1. lead copper oxide (PbCu₂O₃) in No. 15: r²SCAN volume 14 Å³/atom